First-principles data

| formula | space group | case | theory | remark | work function [eV] |
|---|---|---|---|---|---|
| RhAg2F8 | C2/m | (100) surface plane, slab thickness = 14.5 Å | DFT-PBEsol | - | 7.02 |
| CaRuO3 | - | (001) film, about 8 Å thick, with Se for the outermost O | DFT (LDA) | doubtful | 4.66 |
| FeIr5 | Cm | (010) surface plane, slab thickness = 5.4 Å | hybrid DFT (HSE06) | doubtful | 4.90 |
| LaSc2Al3 | - | (110) thin film, thickness: approx. 12 Å, indexing: ordered cell, substitution: Zn for outermost Al | DFT (r2SCAN) | - | 3.34 |
| In2CoNiSb2 | - | (11-20) thin film, ~9 Å thick ({110} of the parent cubic lattice), outermost Co replaced by Au | optPBE-vdW | doubtful | 4.43 |
| MgLaZn | P-62m | (10-10) surface, 12.7 Å film | hybrid DFT (HSE06) | - | 2.74 |
| Sc3HfPd4 | R-3m | (11-20) surface plane, slab thickness = 4.6 Å | hybrid DFT (HSE06) | - | 3.46 |
| MgSc3Zn | Cmcm | (001) surface plane, slab thickness = 9.4 Å | EV93 | - | 3.21 |
| Ti4TaRu5 | P4/mmm | (110) surface plane, slab thickness = 6.5 Å | DFT-PBEsol | - | 4.66 |
| VWRu | P4/nmm | (100) surface plane, slab thickness = 7.6 Å | rev-vdW-DF2 | - | 4.26 |
| NpCuPO | P4/nmm | (100) surface plane, slab thickness = 7.4 Å | DFT-PBEsol | - | 3.92 |
| FeGa2Al6 | P-62m | (10-10) surface, 6.1 Å film | DFT (LDA) | - | 4.33 |
| tantalum diarsenide | - | (101) thin film, thickness ≈ 10 Å, P substituted for the outermost As | DFT-PBEsol | - | 5.07 |
| Ru3ZnSi2 | P4/mmm | (101) surface plane, slab thickness = 11.1 Å | hybrid DFT (HSE06) | - | 4.42 |
| W2MoVO8 | - | (010) film, about 10 Å thick (on the ordered crystal's own axes), with Se for the outermost O | DFT (r2SCAN) | doubtful | 4.77 |
| WRu2Al | P4/mmm | (110) surface plane, slab thickness = 4.2 Å | DFT (r2SCAN) | - | 4.88 |